formula, symmetry, case, method, energy of formation [eV/atom]
PdAl2, "Fm-3m, cubic", -, r²SCAN, -0.63
Ti5VC3, "C2/m, monoclinic", -, r²SCAN, -0.68
SrRh6Sb4, P-6m2, -, r²SCAN, -0.60
KMgCl3 (potassium magnesium trichloride), "Pnma, orthorhombic", -, r²SCAN, -2.21
CsNdCdTe3, "Cmcm, orthorhombic", -, r2SCAN+rVV10, -1.32
YZrO3, C2, -, r²SCAN, -3.57
LaSnO, P4/nmm, -, HSE06, -2.27
Ti4In2ON, "P-3m1, trigonal", -, r²SCAN, -1.32
Lu16Cu15CrO48, "P1, triclinic", -, r2SCAN+U, -2.31
SrAg2Al5, "Immm, orthorhombic", -, r²SCAN, -0.22
Mn6AuAs7O24, "P2_1/m, monoclinic", -, r2SCAN+U, -1.61
Rb2CeF6, "Cmcm, orthorhombic", spin polarisation off, r²SCAN, -3.64